Calculated properties

| crystal | space group | functional | result | measured |
|---|---|---|---|---|
| ScB2 | I41/amd | r²SCAN | density 3.68 g/cm³; energy above competing phases 121 meV/atom; cohesive energy 6.25 eV/atom; states at Fermi level 0.30 per eV per atom | ScB2 (P6/mmm): density = 3.667 g/cm³ (X-ray density) |
| In2SiS3 | P-1 | an independent-particle absorption spectrum (r2SCAN+rVV10, shifted to HSE06's gap) | birefringence at 589 nm 0.738; refractive index at 589 nm 3.45; calculated height of the onset of absorption above the band gap 0.30 eV | - |
| PbZrP2O8 | I-4m2 | HSE06 | calculated band gap 2.92 eV | - |
| LiMg2AlTe4 | I-4 | r2SCAN+rVV10 | volume 31.4 Å³ per atom | - |